Q: What does vdW-DF2 give for a (11-20)-oriented Al4CuRu surface [R-3m, No. 166] (t_film = 4.1 Å)?
A: The electronic density of states near the Fermi level (within about 0.2 eV) is 0.718 states/eV per atom.

Q: What does DFT (PBE) give for AlCuTa2 [Pmmm, No. 47]?
A: The electronic density of states near the Fermi level (within about 0.2 eV) is 0.518 states/eV per atom, the Fermi velocity averaged over the Fermi surface is 3.907 10⁵ m/s, the GH is 68.30 GPa, the aggregate Young's modulus Y (VRH) is 180.6 GPa, the νH is 0.322 and the isotropic aggregate VP is 4.697 km s⁻¹.